Computed values

## HfLaF7 (space group P21)
r²SCAN results
electron DOS effective mass: 29 m_e
effective DOS N_c (T = 300 K): 4e+21 per cm³
CB1–CB2 separation: 0.00 eV
effective mass (holes): 23 m_e
hole DOS effective mass: 17 m_e
effective density of states in the valence band at room temperature: 1.7e+21 per cm³